First-principles data

HSE gives Pd at the Al position in zincblende aluminum arsenide a d_min(Pd–As), q = -2 of 2.44 Å and a palladium displacement from the lattice site in the -2 charge state of 0.05 Å.